Computed values

The reaction O-ZnMe* + NH3 → O-Zn(NH2)* + CH4 (co-reactant's ligand exchange; following O-H* + ZnMe2 → O-ZnMe* + CH4; the grafted Zn is bonded to one O of the surface) on α-cristobalite SiO2(101) surface with 4.9 single silanol groups/nm² (1.63 nm² cell) was studied in transition-state theory on HSE06-D3(BJ)//r2SCAN+rVV10 with a ωB97M-V cluster correction (remark: r2SCAN+rVV10 missed its lab check on barriers), where its log10 of the rate of crossing the barrier in s⁻¹ (from the gas at 1 Torr, per free site, 200 °C) equals -0.7, its log10 of the rate of crossing the barrier in s⁻¹ (from the gas at 1 Torr, per free site, 300 °C) equals -0.3, its log10 of the rate of crossing the barrier in s⁻¹ (from the gas at 1 Torr, per free site, 400 °C) equals 0.1, its log10 of the rate constant of crossing the barrier in s⁻¹ (from the adsorbed state, 100 °C) equals -2.4, its log10 of the rate constant of crossing the barrier in s⁻¹ (from the adsorbed state, 200 °C) equals 0.7 and its log10 of the rate constant of crossing the barrier in s⁻¹ (from the adsorbed state, 300 °C) equals 2.6.